First-principles data

the reaction Mo(acac)* → Mo(CH3C(O)CC(CH3)O)* + H* on Mo(110) (acac: acetylacetonate) was studied in r2SCAN+rVV10//rev-vdW-DF2 (remark: this method puts whole depositions too far uphill), where its reaction energy E_rxn, non-interacting separate adsorbates equals -0.40 eV. Within r2SCAN+rVV10, the reaction HfCp(NMe2)3 → C11H22HfN3* + H* (by C-H scission; HfCp(NMe2)3 = (cyclopentadienyl)tris(dimethylamido)hafnium) at a full inhibitor layer of iodoethane (bound by EtI → C2H4* + I* + ½ H2; 2.5 per nm²) on Ru (0001), bare (1.57 nm² supercell) (remark: not checked against measurements; a product has no bond to the surface, and might desorb) is found to have an energy of the adsorbed products relative to the separated reactants of -0.35 eV.